Simulation summary

r2SCAN gives an O vacancy holding one H in amorphous In-W oxide (In:W = 14:1) (charge +1, with H bonded to In at 1.98 Å, In at 2.15 Å, and 2.61 Å from the nearest O) (remark: a learned potential made the glass; this method's wavenumbers just missed their lab check) a highest-frequency H vibrational mode (harmonic) of 1102 cm-1 and a H Bader charge of -0.49 e. r2SCAN predicts that H at an interstitial site in amorphous In-Zn oxide (In:Zn = 2:1 at. ratio) (charge -1, H coordinated by 2 In (1.91 Å, 2.02 Å), nearest-neighbour O of H at 2.71 Å) (remark: a learned potential made the glass; this method's wavenumbers just missed their lab check) has a highest-frequency H vibrational mode (harmonic) of 1392 cm-1 and a H Bader charge of -0.49 e. r2SCAN predicts that hydrogen interstitial (H_i) in low-density amorphous InGaZnO4, density 5.24 g/cc (charge: -1, H–Zn bond: 1.73 Å, H–Ga bond: 1.83 Å, nearest O to H: 2.62 Å) (remark: a learned potential made the glass; this method's wavenumbers just missed their lab check) has a highest-frequency H vibrational mode (harmonic) of 1406 cm-1 and a H Bader charge of -0.48 e. r2SCAN predicts that H_i in a-Ga2O3 (-1 charge state, H–Ga bond length 1.51 Å, shortest H···O distance 2.25 Å) (remark: a learned potential made the glass; this method's wavenumbers just missed their lab check) has a highest-frequency H vibrational mode (harmonic) of 2171 cm-1 and a H Bader charge of -0.36 e. r2SCAN gives substitutional hydrogen on an oxygen site, H_O, in amorphous indium gallium zinc oxide (In:Ga:Zn = 2:1:3) (charge +1, H coordinated by 2 In (1.84 Å, 2.34 Å), nearest-neighbour O of H at 2.51 Å) (remark: a learned potential made the glass; this method's wavenumbers just missed their lab check) a highest-frequency H vibrational mode (harmonic) of 1384 cm-1 and a H Bader charge of -0.46 e. r2SCAN predicts that substitutional hydrogen on an oxygen site, H_O, in amorphous indium gallium zinc oxide (In:Ga:Zn = 3:1:1) (charge: +1, H–Zn bond: 1.68 Å, H–In bond: 1.79 Å, nearest O to H: 2.44 Å) (remark: a learned potential made the glass; this method's wavenumbers just missed their lab check) has a highest-frequency H vibrational mode (harmonic) of 1559 cm-1 and a H Bader charge of -0.38 e. r2SCAN gives H interstitial in 1:4:1 (In:Ga:Zn) amorphous In-Ga-Zn oxide (charge -1, H coordinated by 2 Zn (1.65 Å, 1.69 Å), nearest-neighbour O of H at 2.41 Å) (remark: a learned potential made the glass; this method's wavenumbers just missed their lab check) a highest-frequency H vibrational mode (harmonic) of 1492 cm-1 and a H Bader charge of -0.42 e. r2SCAN gives substitutional hydrogen on an oxygen site, H_O, in amorphous indium gallium zinc oxide (In:Ga:Zn = 1:1:2) (charge -1, with H bonded to Ga at 1.65 Å, Zn at 1.82 Å, In at 2.22 Å, and 2.62 Å from the nearest O) (remark: a learned potential made the glass; this method's wavenumbers just missed their lab check) a highest-frequency H vibrational mode (harmonic) of 1657 cm-1 and a H Bader charge of -0.49 e. r2SCAN predicts that an O vacancy holding one H in amorphous In-Ga-Zn oxide (In:Ga:Zn = 1:3:2) (charge -1, with H bonded to Zn at 1.63 Å, Ga at 1.77 Å, and 2.52 Å from the nearest O) (remark: a learned potential made the glass; this method's wavenumbers just missed their lab check) has a highest-frequency H vibrational mode (harmonic) of 1604 cm-1 and a H Bader charge of -0.45 e. r2SCAN gives H_O in a-InZnO (In:Zn = 5:1) (charge -1, H coordinated by 2 In (1.82 Å, 1.97 Å), nearest-neighbour O of H at 2.50 Å) (remark: a learned potential made the glass; this method's wavenumbers just missed their lab check) a highest-frequency H vibrational mode (harmonic) of 1573 cm-1 and a H Bader charge of -0.47 e. r2SCAN predicts that interstitial H in amorphous In-Ga oxide (In:Ga = 1:1) (charge -1, with H bonded to In at 1.77 Å, In at 2.15 Å, and 2.54 Å from the nearest O) (remark: a learned potential made the glass; this method's wavenumbers just missed their lab check) has a highest-frequency H vibrational mode (harmonic) of 1684 cm-1 and a H Bader charge of -0.42 e. r2SCAN gives an O vacancy holding one H in amorphous In-Zn oxide (In:Zn = 1:1) (charge +1, with H bonded to Zn at 1.69 Å, In at 1.98 Å, and 2.82 Å from the nearest O) (remark: a learned potential made the glass; this method's wavenumbers just missed their lab check) a highest-frequency H vibrational mode (harmonic) of 1288 cm-1 and a H Bader charge of -0.46 e.